First-principles data

| formula | case | functional | remark | result |
|---|---|---|---|---|
| amorphous SiO2 surface bearing 4.1 OH groups per nm² | reaction C5H13O3Si* + H* → C5H14O3Si at a full inhibitor layer of trimethoxy(propyl)silane (bound by Si(nPr)(OMe)3 + H* → SiC5H13O2* + CH4O; 2.8 per nm²), surface cell area 1.45 nm² | ωB97M-V//r2SCAN+rVV10 | r2SCAN+rVV10 missed its lab check on layers' densities and losses; one patch of a glass that a learned potential made; the slab has a lower form | reaction energy ΔE, products in the adsorbed state 2.76 eV; reaction energy including product desorption 3.84 eV; desorption energy of the gaseous by-product 1.07 eV |
| decomposition of adsorbed SiOC(CF3)(CHC(CF3)(O)) to adsorbed hexafluoroacetylacetonate and an adsorbed silicon atom on Rh(211) | hfac: hexafluoroacetylacetonate | rev-vdW-DF2 | not checked against measurements | reaction energy for separately adsorbed reactants and products 0.31 eV |
| reaction cyclo[CH(SiCl)CHCHCHCH]* → cyclo[CH(Si)CHCHCHCH]* + Cl* on Si-terminated NbSi2(10-12) | - | RPBE//rev-vdW-DF2 | not checked against measurements | reaction energy for separately adsorbed reactants and products -0.66 eV |
| reaction Ir(C2H4)2(acac)* → Ir(C2H4)(acac)* + C2H4* on Ir(211) | acac: acetylacetonate | r2SCAN+rVV10//rev-vdW-DF2 | this method puts whole depositions too far uphill | reaction energy for separately adsorbed reactants and products -2.45 eV |